First-principles data

With r2SCAN+rVV10, we obtain for BaCaMgAs2 (space group Cmc21) a r2SCAN Boltzmann-transport lattice thermal conductivity κ_l along the best-conducting direction at room temperature of 2.95 W/mK.
With DFT-r2SCAN, we obtain for the (001) facet of GeMoO4 (space group C2/m) a surface formation energy of 0.9 J m⁻².
Calculations on TiVP (space group Pnma) with DFT-PBEsol yield a bulk resistivity at room temperature of 33 μΩ·cm.
Calculations on Ta2Ni3S8 (space group Pbam) with DFT-r2SCAN yield a r2SCAN Boltzmann-transport lattice thermal conductivity κ_l along the best-conducting direction at room temperature of 37.73 W/mK.